Calculations on Mg on Hf's site next to interstitial H in HfO2 (Pca21) (charge 0, spin 1/2, about C1 symmetry, nucleus: Hf with 7 O at 2.02 to 2.24 Å, 2.24 Å from the atom with the most spin) with r2SCAN on HSE06 geometries (remark: this charge is never the stable one; the electron may be partly the host's own; the isotropic part lacks core polarization) yield an A_iso(¹⁷⁷Hf) of -15.5 MHz and an axial part (A∥ − A_iso)/2 of the ¹⁷⁷Hf hyperfine tensor of 0.27 MHz.